YWO4 [Cmmm] (+3% biaxial strain in the (010) plane) was studied in SevenNet-l3i5 (machine-learned potential), where its cell volume per atom equals 14.3 Å3/atom.